Simulation summary

At the r2SCAN+rVV10 level, triclinic C$_8$H$_{11}$Br$_3$Ti [No. 2] shows a m$_h$ at 2° to [100] of 1.9 mₑ, an effective mass of holes at 7° to the ab-plane normal of 14 mₑ and a hole effective mass m$_h$* at 13° from the b* axis of 41 mₑ.
At the r²SCAN level, PdCrPaO6 [P-31c] shows a conduction-band effective mass parallel to the ab plane of 2.2 mₑ and a m$_e$*[001] of 1.9 mₑ.
At the r2SCAN+U shifted to the HSE06 gap level, monoclinic WP$_4$O$_{12}$ [No. 12] shows a refractive index along the b axis at 589 nm of 1.59, a n (λ = 589 nm, E at 36° to c) of 1.59 and a real part of the refractive index at 589 nm with the electric field 22° off the a axis of 1.72.
According to r²SCAN, rhombohedral Hf$_2$Ni$_3$Sn$_2$ [No. 160] has a lightness (L*) of 74, an a* value of -1, a b* (CIELAB color) of 2 and a chroma C* of 2.